Simulation summary

Q: What does PBE+D3(BJ) give for Al3 As6 B2 Ga1 in P31m, no. 157 (remark: doubtful: it includes the strain energy of another functional's geometry)?
A: The GaAlAs2–BAlAs2 mixing energy (P3m1 endmembers as reference) is -29.22 meV per atom.